MgSiN2 (R-3m) / PBE+D3(BJ) / average volume per atom 8.4 A^3/atom